- RuCo2Ni2 (R-3m), under biaxial strain of -0.8% in the (0001) plane: HISS (remark: doubtful) average volume per atom 13 Å3/atom